α-BaHf(PO4)2, O self-interstitial (O_i), optimal growth conditions for forming the defect; r²SCAN with HSE06 band edges (remark: further charges may be stable); ΔHf (EF = E_VBM + Eg/2): 2.92 eV